First-principles data

In4AsSb2P (Pm) by DFT-r2SCAN -> highest zone-center phonon frequency of the computed cell 291.3 1/cm, ΔH_mix relative to In4AsSb3 (Amm2) and In4AsP3 (Amm2) 32.28 meV atom⁻¹
Nb1 S8 Ta3, sheet by PET-OMat-S (machine-learned potential) -> highest zone-center phonon frequency of the computed cell 387.3 1/cm
C7 Si1 (P-43m, #215) by DFT-PBEsol -> highest zone-center phonon frequency of the computed cell 1223 1/cm, alloy formation energy referenced to the Fd-3m phases of silicon and carbon 434.0 meV atom⁻¹
Ge1 O8 Si1 Sn2 (Pmmm, #47) by DFT-r2SCAN -> highest zone-center phonon frequency of the computed cell 895.9 1/cm
vacancy-ordered double perovskite cesium tin(IV) chloride (Fm-3m, #225) by DFT-PBEsol -> highest zone-center phonon frequency of the computed cell 293.7 1/cm
rock-salt zinc(II) oxide (Fm-3m, #225) by PBEsol+D3(BJ) -> highest zone-center phonon frequency of the computed cell 474.5 1/cm
Al1 Ga1 N4 Y2 (Cm, #8) by PET-OMAD-S (machine-learned potential) -> highest zone-center phonon frequency of the computed cell 684.9 1/cm
Al1 B1 N2 (P-4m2, #115) by DFT-PBE -> highest zone-center phonon frequency of the computed cell 926.8 1/cm
H3 Hg1 Na1 (Pm-3m, #221) by PET-MAD-S 1.6 (machine-learned potential) -> highest zone-center phonon frequency of the computed cell 1313 1/cm
O8 Si1 Sn2 Ti1 (P3m1, #156) by DFT-PBEsol -> highest zone-center phonon frequency of the computed cell 1077 1/cm
Ge1 O4 Sn1 (I4_1md, #109) by DFT-PBEsol -> highest zone-center phonon frequency of the computed cell 797.4 1/cm
CaF2-type platinum dialuminide by DFT-PBEsol -> highest zone-center phonon frequency of the computed cell 323.8 1/cm
Ag2 Ir1 Mn9 N3 (P-3m1, #164) by SevenNet-l3i5 (machine-learned potential) -> highest zone-center phonon frequency of the computed cell 643.2 1/cm, ΔH_mix relative to Mn3IrN (Pm-3m) and Mn3AgN (Pm-3m) -2.208 meV atom⁻¹
Li3Sb (lithium antimonide) (Immm, #71) by vdW-DF2 -> highest zone-center phonon frequency of the computed cell 384.4 1/cm
S2 Sb2 Te1 (C2/m, #12) by PET-MAD-S 1.6+D3(BJ) (machine-learned potential) -> highest zone-center phonon frequency of the computed cell 269.0 1/cm
C5 Hf1 Mo2 Nb2 (Imm2, #44) by PET-MAD-S 1.6 (machine-learned potential) -> highest zone-center phonon frequency of the computed cell 638.9 1/cm